tetragonal LaMoO4 (space group I41/amd) / PBEsol / magnetization M: 0.16 Bohr magnetons per atom
monoclinic Na3LiMn2Br4Cl4 (space group Pm) / HLE16 / magnetization M: 0.71 Bohr magnetons per atom
orthorhombic Cr4AgZnTe4Se4 (space group Imm2) / MS0 / magnetization M: 0.82 Bohr magnetons per atom
monoclinic K2PuCl6 (space group C2/m), (110) surface, 17.6 Å film / BEEF-vdW / magnetization M: 0.44 Bohr magnetons per atom
Fe4Rh5Zn (space group P4/mmm) / HSEsol / magnetization M: 1.88 Bohr magnetons per atom
monoclinic Ba3IrO6 (space group C2/m) / PBEsol / magnetization M: 0.29 Bohr magnetons per atom
Mg2Er (space group P63/mmc) / HSEsol / magnetization M: 1.14 Bohr magnetons per atom
Co2Si (space group Pnma), (110) surface, 5.8 Å film / r2SCAN / magnetization M: 0.85 Bohr magnetons per atom
monoclinic Ag2MnCr2S6 (space group C2/m), (010) surface, 15.4 Å film / r²SCAN+rVV10 / magnetization M: 0.82 Bohr magnetons per atom
CoPtF6 (space group R-3), (10-10) surface, 5.8 Å film / r²SCAN+rVV10 / magnetization M: 0.50 Bohr magnetons per atom
BaTaRhO6 (space group P312), (11-20) surface, 5.3 Å film / PBEsol / magnetization M: 0.00 Bohr magnetons per atom
hexagonal W2Fe3Si (space group P63/mmc), (10-10) surface, 8.1 Å film / PBEsol / magnetization M: 0.76 Bohr magnetons per atom
MnFeNi5Ga (space group Amm2) / r2SCAN / magnetization M: 1.19 Bohr magnetons per atom
monoclinic MnAuO3 (space group P21/m), (100) surface, 4.4 Å film / r²SCAN+rVV10 (remark: not the ground state) / magnetization M: 0.80 Bohr magnetons per atom
cubic UNi2Sn, (110) surface, 4.5 Å film / r2SCAN / magnetization M: 0.53 Bohr magnetons per atom
Ta4WC5, slab cut parallel to the (100) plane, about 14 Å thick ({211} on the underlying cubic axes), with V for the outermost Ta / PBEsol / magnetization M: 0.05 Bohr magnetons per atom
tetragonal Co2NiAl (space group I-4m2), (100) surface, 7.3 Å film / r2SCAN / magnetization M: 0.88 Bohr magnetons per atom
tetragonal Zr2FeIn (space group P4/mmm) / PBEsol+SOC / magnetization M: 0.16 Bohr magnetons per atom
trigonal Rb2PuCl6 (space group P-3m1), (10-10) surface, 6.3 Å film / HSE06 / magnetization M: 0.44 Bohr magnetons per atom
orthorhombic Co3Cu4 (space group Imm2), (110) surface, 10.1 Å film / BLYP / magnetization M: 0.68 Bohr magnetons per atom
cubic VRhSb (space group F-43m) / HSE06 / magnetization M: 0.43 Bohr magnetons per atom
tetragonal CoPtNi2Al2 (space group P4mm) / PBEsol+SOC / magnetization M: 0.23 Bohr magnetons per atom
hexagonal FePt2 (space group P-62m) / PBEsol / magnetization M: 1.26 Bohr magnetons per atom
trigonal Ba3ScTi2O9 (space group P-3m1) / PBEsol / magnetization M: 0.04 Bohr magnetons per atom
orthorhombic plutonium monosilicide (space group Pnma), (001) surface, 5.6 Å film / PBEsol+SOC / magnetization M: 2.76 Bohr magnetons per atom
monoclinic In2V2O7 (space group C2/m) / vdW-DF-cx / magnetization M: 0.18 Bohr magnetons per atom
tetragonal CoPt2 (space group I4/mmm), (110) surface, 5.7 Å film / r2SCAN / magnetization M: 0.99 Bohr magnetons per atom
tetragonal WFe5Al4 (space group P4/mmm), (110) surface, 8.1 Å film / HSE06 / magnetization M: 1.23 Bohr magnetons per atom
full-Heusler TiCo2Si, (110) surface, 4.0 Å film / r2SCAN (remark: doubtful) / magnetization M: 0.18 Bohr magnetons per atom
hexagonal gadox (space group P-3m1), (11-20) surface, 5.7 Å film / HSE03 / magnetization M: 2.80 Bohr magnetons per atom
cubic Y2FeGa6 (space group Fm-3m), (111) surface, 9.9 Å film / HSE06 / magnetization M: 0.27 Bohr magnetons per atom
tetragonal MnPt7Ge2 (space group I4/mmm), (100) surface, 7.9 Å film / PBEsol / magnetization M: 0.40 Bohr magnetons per atom